Ag2Li2Ta3NbO12 (space group R3) by PBEsol => mean electron mass 1.08 m_e
GeSi5N8 (space group I-4), -1% biaxial strain in the (110) plane by LDA => mean electron mass 0.62 m_e
strontium scandium tantalum oxide Sr2ScTaO6 (space group P4/mmm), shear strain of +5.4% between the [110] and [001] directions by PBE (remark: doubtful) => mean electron mass 0.45 m_e
B1 Br1 N2 Sr2 (space group R-3m), -3% biaxial strain parallel to (0001), zero out-of-plane strain by PBEsol => mean electron mass 0.36 m_e
ordered Hf0.5Ti0.5I4 (space group P2) by PBE (remark: doubtful) => mean electron mass 2.19 m_e
ordered Sn0.5Si0.5O2 (space group Pmma) by PBEsol => mean electron mass 0.48 m_e
scandium gallium aluminum nitride Sc3Ga2Al3N8 (space group Pm) by SCAN => mean electron mass 0.31 m_e
lanthanum scandium aluminum oxide La2ScAl3O9 (space group P-3m1) by PBE => mean electron mass 0.88 m_e
As2 Ge1 K2 (space group Ibam), under biaxial strain of +3% in the (001) plane by PBE (remark: doubtful) => mean electron mass 1.08 m_e
willemite-II Si3N4, under biaxial strain of -2.4% in the (111) plane by GFN1-xTB (tight binding) => mean electron mass 0.76 m_e; vs experiment: Si3N4 (amorphous): electron mass = 0.5 m_e (film, approximate value)
CaCl2-type CaBr2, ε_[010] = -1%, uniaxial by PBE => mean electron mass 0.80 m_e
Y2Al5N7 (space group R-3m) by LDA => mean electron mass 0.38 m_e
Ge1 O2 Zn1 (space group R-3m) by PBE => mean electron mass 0.17 m_e
Mg2Zn2OF6 (space group Pmmn) by PBEsol => mean electron mass 0.45 m_e
Al7 As4 Sb3 (space group R3m), under biaxial strain of -0.5% in the (0001) plane by PBE => mean electron mass 0.09 m_e
demicheleite-(Cl) (BiSCl) (space group Pnma), +0.5% biaxial strain in the (001) plane by PBE+D3(BJ) => mean electron mass 0.83 m_e